formula, symmetry, system, theory, lattice constant a [Å], lattice constant c [Å], mean distance from the doped site to its 4 nearest neighbours [Å], change in volume per atom [%]
Al3PAs2, I-4m2, "Zn substituting for Al (next to 2 As and 2 P), 1 in 15", r2SCAN, 3.966, 16.79, 2.422, -0.104